{"formula": "thulium osmium telluride Tm4OsTe3", "sg": "I4/mmm", "xc": "r2SCAN+rVV10", "heat of formation [eV atom⁻¹]": -1.0}
{"formula": "calcium lanthanum aluminum arsenide Ca3LaAlAs4", "sg": "P-6m2", "xc": "r2SCAN", "heat of formation [eV atom⁻¹]": -1.2}
{"formula": "intermetallic NiPd2Hg", "sg": "P4/mmm", "xc": "r2SCAN", "heat of formation [eV atom⁻¹]": -0.1}
{"formula": "ZrNbO4", "sg": "I41md", "xc": "r2SCAN", "heat of formation [eV atom⁻¹]": -3.2}
{"formula": "calcium aluminum thorium oxide CaAl2ThO6", "sg": "Pmn21", "xc": "r2SCAN", "heat of formation [eV atom⁻¹]": -3.6}
{"formula": "SrTaSO7", "sg": "P-1", "xc": "r2SCAN", "heat of formation [eV atom⁻¹]": -2.5}
{"formula": "intermetallic LaCr3", "sg": "I4/mmm", "xc": "r2SCAN", "heat of formation [eV atom⁻¹]": 0.1}
{"formula": "hafnium vanadium germanide Hf6V2Ge", "sg": "P1", "xc": "r2SCAN", "heat of formation [eV atom⁻¹]": -0.2}
{"formula": "indium carbide InC2", "sg": "P-3m1", "xc": "r2SCAN+rVV10", "heat of formation [eV atom⁻¹]": 0.0}
{"formula": "sinhalite (MgAlBO4)", "xc": "r2SCAN+rVV10", "heat of formation [eV atom⁻¹]": -3.1}
{"formula": "thorium ditelluride", "sg": "Pnma", "xc": "PBEsol", "heat of formation [eV atom⁻¹]": -1.2}
{"formula": "KNa13LaTcSi4O20", "sg": "I-4", "xc": "r2SCAN", "heat of formation [eV atom⁻¹]": -2.3}
{"formula": "intermetallic Mn7Pd9", "sg": "I4/mmm", "xc": "r2SCAN", "heat of formation [eV atom⁻¹]": -0.5}
{"formula": "tungsten rhenium boride WReB4", "sg": "P-6m2", "xc": "r2SCAN", "heat of formation [eV atom⁻¹]": -0.4}
{"formula": "thulium(II) telluride", "sg": "Fm-3m", "xc": "r2SCAN", "heat of formation [eV atom⁻¹]": -1.4}
{"formula": "PtGaAlO5", "sg": "Pnnm", "xc": "r2SCAN", "heat of formation [eV atom⁻¹]": -1.8}
{"formula": "NiHf2GeTe5", "sg": "R3m", "xc": "r2SCAN+rVV10", "heat of formation [eV atom⁻¹]": -0.6}
{"formula": "sodium manganese aluminum oxide NaMn3AlO8", "sg": "R-3m", "xc": "HSE06", "heat of formation [eV atom⁻¹]": -2.0}
{"formula": "barium trisulfide", "sg": "P4bm", "xc": "HSEsol", "heat of formation [eV atom⁻¹]": -1.2}
{"formula": "BaNi2Cl6", "sg": "P-1", "xc": "r2SCAN+U", "heat of formation [eV atom⁻¹]": -1.6}
{"formula": "Al6NbW2O9", "sg": "P-3", "case": "no spin", "xc": "r2SCAN", "heat of formation [eV atom⁻¹]": -2.6}
{"formula": "Bi2PN", "sg": "P1", "xc": "r2SCAN+rVV10", "heat of formation [eV atom⁻¹]": -0.1}
{"formula": "magnesium molybdenum oxide MgMo2O4", "sg": "Ima2", "xc": "r2SCAN+U", "heat of formation [eV atom⁻¹]": -2.2}
{"formula": "Fe6TeO12", "sg": "R-3", "xc": "r2SCAN", "heat of formation [eV atom⁻¹]": -1.5}